1. Ag5Pb2O6 [P-31m], -0.5% biaxial strain in the (11-20) plane: WC density of states within about 0.4 eV of the Fermi energy 0.118 states/eV per atom
2. NbMo₃S₇Se [P3m1], under 4 GPa pressure: PBE+D3(BJ) density of states within about 0.4 eV of the Fermi energy 0.195 states/eV per atom
3. Nb₃MoO₈ [Cmmm], (100) in-plane biaxial strain of -3%: SCAN density of states within about 0.4 eV of the Fermi energy 0.241 states/eV per atom, spin polarization near the Fermi level -18.84 %, maximum site-projected spin moment 1.958 μB
4. Ti₃C₂Ge MAX phase, (0001) in-plane biaxial strain of +1.6%: LDA (remark: doubtful: the average over energy may be far from the value at the Fermi level itself, and can even change the other way) density of states within about 0.4 eV of the Fermi energy 0.317 states/eV per atom
5. NiVTe₄ [P2₁/m], -1.2% [010] uniaxial strain: PBE density of states within about 0.4 eV of the Fermi energy 0.556 states/eV per atom
6. Nb₃WO₈ [Cmmm]: AM05 density of states within about 0.4 eV of the Fermi energy 0.464 states/eV per atom
7. TiMoS₅ [Pmn2₁], under 4 GPa pressure: PBEsol density of states within about 0.4 eV of the Fermi energy 0.571 states/eV per atom
8. W6ZnSiSe6 [P-6], +0.75% uniaxial strain along [0001]: LDA density of states within about 0.4 eV of the Fermi energy 0.321 states/eV per atom
9. Ba2LaCu3O7 [Pmmm]: PBE+D3(BJ) (remark: doubtful) density of states within about 0.4 eV of the Fermi energy 0.352 states/eV per atom
10. HfZrW₃Ti₃Si₈ [Pmm2], (001)-plane biaxial strain: +2.4%, cell clamped out of plane: PBE density of states within about 0.4 eV of the Fermi energy 0.568 states/eV per atom, mean biaxial stress (tension positive) 8.460 GPa
11. SbSn2 [P2], on the lattice of PbSn2: r²SCAN (remark: doubtful) density of states within about 0.4 eV of the Fermi energy 0.484 states/eV per atom
12. TaSi₂C₃ [P3m1], (0001) in-plane biaxial strain of -0.8%: optB88-vdW density of states within about 0.4 eV of the Fermi energy 0.211 states/eV per atom
13. MnMoC2 [P63/mmc], at 3 GPa: PBEsol density of states within about 0.4 eV of the Fermi energy 0.512 states/eV per atom
14. CsOs₂S₆ [Fd3̄m]: PBEsol density of states within about 0.4 eV of the Fermi energy 0.992 states/eV per atom
15. Ga3B3N4P2 [P3m1], at 4.5 GPa: LDA density of states within about 0.4 eV of the Fermi energy 0.263 states/eV per atom
16. SnSi5C4Ge2 [P3m1]: optB86b-vdW density of states within about 0.4 eV of the Fermi energy 0.205 states/eV per atom
17. HfW2Mo3N6 [P-3m1], at 4 GPa: PBEsol density of states within about 0.4 eV of the Fermi energy 0.387 states/eV per atom
18. CrTaNbC₃ [Amm2], opposite spins on successive (100) layers: RPBE density of states within about 0.4 eV of the Fermi energy 0.362 states/eV per atom, maximum site-projected spin moment 1.906 μB
19. WMo₇N₈ [P3m1]: MS2 density of states within about 0.4 eV of the Fermi energy 0.386 states/eV per atom
20. SnZrGe₂Se₈ [Pmm2], under 4 GPa pressure: r2SCAN+rVV10 density of states within about 0.4 eV of the Fermi energy 0.387 states/eV per atom
21. Ge₈Si₇C [Cm], -1.6% [001] uniaxial strain: PBE density of states within about 0.4 eV of the Fermi energy 0.076 states/eV per atom
22. NbW₃S₈ [Pmm2]: r2SCAN+rVV10 density of states within about 0.4 eV of the Fermi energy 0.216 states/eV per atom
23. CoWP [Pnma], +2.4% biaxial strain in the (001) plane: PBE density of states within about 0.4 eV of the Fermi energy 0.621 states/eV per atom, energy relative to the unstrained structure 18.53 meV per atom, mean biaxial stress (tension positive) 9.811 GPa
24. B₈N₇P [Pm], -1.6% [010] uniaxial strain: PBEsol density of states within about 0.4 eV of the Fermi energy 0.016 states/eV per atom, energy relative to the unstrained structure 4.028 meV per atom, uniaxial stress (tension positive) -12.01 GPa
25. Al4HfZrC5 [R3m], +1.5% uniaxial strain along [11-20], other dimensions held: AM05 density of states within about 0.4 eV of the Fermi energy 0.159 states/eV per atom
26. Cd₄Pd₃AuPb₄ [C222]: PBEsol density of states within about 0.4 eV of the Fermi energy 0.427 states/eV per atom
27. Pb₃C₂Ge [Cmc2₁]: PBE density of states within about 0.4 eV of the Fermi energy 0.361 states/eV per atom
28. Mo₃ReS₈ [Pmm2], +3% [100] uniaxial strain: optB88-vdW (remark: doubtful) density of states within about 0.4 eV of the Fermi energy 0.271 states/eV per atom
29. Pt4GeSi3 [Pmc21], -2% uniaxial strain along [010]: PBE (remark: doubtful: the average over energy may be far from the value at the Fermi level itself, and can even change the other way) density of states within about 0.4 eV of the Fermi energy 0.258 states/eV per atom
30. MnFe₂Pd₄Pt₅ [Pmm2], uniaxially strained by +2% along [010], zero transverse strain: PBEsol density of states within about 0.4 eV of the Fermi energy 0.943 states/eV per atom, spin polarization near the Fermi level -22.70 %, maximum site-projected spin moment 3.754 μB, energy relative to the unstrained structure 4.959 meV per atom, uniaxial stress (tension positive) 5.786 GPa
31. Ru₃IrO₈ [Cmmm]: PBE density of states within about 0.4 eV of the Fermi energy 0.579 states/eV per atom, modulus of rigidity (Hill average) 100.1 GPa, modulus of elasticity (Hill average) 266.2 GPa, Poisson's ratio (Voigt–Reuss–Hill average) 0.330, longitudinal acoustic velocity (polycrystalline average) 6.997 km s⁻¹, transverse sound velocity vt of the polycrystalline aggregate 3.527 km s⁻¹
32. LiMg₆MnO₈ [P4/mmm], (100) in-plane biaxial strain of +2%: PBE density of states within about 0.4 eV of the Fermi energy 0.038 states/eV per atom, maximum site-projected spin moment 3.935 μB